Computed values

rev-vdW-DF2 predicts that defect chalcopyrite ZnGa2S4 has a unit cell dimension a of 5.299 angstrom and a unit cell dimension c of 10.413 angstrom. In experiments on ZnGa2S4 (I-4), a = 5.274, c = 10.44 Å (defect chalcopyrite, 298 K, structure assignment uncertain).
DFT (PBE) predicts that D022 TaAl3 has a unit cell dimension a of 3.859 angstrom and a unit cell dimension c of 8.567 angstrom. When TaAl3 (I4/mmm) is measured, a = 5.433 Å (D0_22 type, larger face-centred cell).